r2SCAN+rVV10 predicts that a bilayer of MoSSe (Se-Mo-S from the bottom) on MoSSe (S-Mo-Se from the bottom) sliding from AbA BcB to AbA CaC stacking (at -4% biaxial strain, sites lettered from the bottom, anions in capitals) (remark: not checked against measurements) has a sliding barrier per area of 1.294 meV/Å², a peak interlayer shear stress of 363 MPa, a 2D elastic constant C11 of one layer of 176.9 N/m and a 2D elastic constant C12 of one layer of 38.7 N/m.